Calculations on TaRuN2 [Pmm2] with HISS+SOC yield a calculated band gap of 0.00 eV.
With HISS, we obtain for NiPt5Fe2 [I4/mmm] ((001) biaxial strain, ε∥ = -3.6%, ε⊥ = 0) a calculated band gap of 0.00 eV.
Calculations on Pb3Zn2HgTe6 [C2/m] with GGA-PBEsol yield a calculated band gap of 0.00 eV.
With DFT-LDA, we obtain for LaAlSeS [Pm] ((001) biaxial strain, ε∥ = +1.6%, ε⊥ = 0) a calculated band gap of 0.30 eV.